Simulation summary

With LAK on r2SCAN geometries, we obtain for an H atom (neighbours Ga at 1.64 Å (which has 4 O), Zn at 1.78 Å (3 O); nearest O at 2.79 and 2.82 Å) at an O vacancy holding two H (charge +1; as one H on metal and a hydroxyl; the missing O was bonded to 1 In, 1 Ga and 1 Zn; nearest metals Ga at 1.7 Å, Zn at 2.0 Å, Zn at 2.9 Å, In at 3.0 Å and In at 3.6 Å) in InGaZnO4 in a low-density amorphous state at 5.24 g/cm³ (remark: not checked against measurements; a learned potential made the glass) a ¹H isotropic hyperfine coupling constant of 8.5 MHz, an A_min(¹H) (hyperfine principal value of smallest magnitude) of 7.6 MHz, a principal ¹H hyperfine coupling constant of intermediate magnitude of 8.1 MHz and a principal hyperfine parameter Aii of ¹H (largest in magnitude) of 9.8 MHz.